hydrogen-passivated (2×1) reconstruction of the silicon (001) surface, outside the reaction site, reaction Si2H6(g) → SiH3* + SiH3* (dissociative adsorption) at neighbouring atoms of two dimers in one row (bare Si and bare Si), 2.36 nm² slab cell by r2SCAN+rVV10 -> Si-Si distance at the transition state (a bond that the reaction forms, shorter of two) 2.89 Å, Si-Si distance at the transition state (a bond that the reaction forms, longer of two) 3.04 Å, Si-Si distance at the transition state (a bond that the reaction breaks) 2.38 Å, lower bound on the transition state's imaginary frequency 246 cm-1
adsorbate-free Si(001)-(2×1) with one P atom immediately below the reaction site, reaction SiH4(g) → SiH3* + H* (dissociative adsorption) at the two atoms of one dimer (bare Si and bare Si), 2.36 nm² slab cell by r2SCAN+rVV10 -> Si-Si distance at the transition state (a bond that the reaction forms) 2.88 Å, H-Si distance at the transition state (a bond that the reaction forms) 1.60 Å, Si-H distance at the transition state (a bond that the reaction breaks) 1.72 Å, lower bound on the transition state's imaginary frequency 211 cm-1
adsorbate-free Si(001)-2×1 with one Ge atom on the nearest crystallographically similar top site not bonded to the site, reaction Si2H6(g) → Si2H5* + H* (dissociative adsorption) at the two atoms of one dimer (bare Si and bare Si), 2.36 nm² slab cell by r2SCAN+rVV10 -> Si-Si distance at the transition state (a bond that the reaction forms) 2.91 Å, H-Si distance at the transition state (a bond that the reaction forms) 1.62 Å, Si-H distance at the transition state (a bond that the reaction breaks) 1.69 Å, lower bound on the transition state's imaginary frequency 139 cm-1
H-passivated Si(001)-2×1, except at the reaction site, with a single subsurface Sb atom just below that site, reaction SiH2Cl2(g) → SiH2Cl* + Cl* (dissociative adsorption) at the two atoms of one dimer (bare Si and bare Si), 2.36 nm² slab cell by r2SCAN+rVV10 -> Si-Si distance at the transition state (a bond that the reaction forms) 2.63 Å, Cl-Si distance at the transition state (a bond that the reaction forms) 3.47 Å, Si-Cl distance at the transition state (a bond that the reaction breaks) 2.14 Å, lower bound on the transition state's imaginary frequency 36 cm-1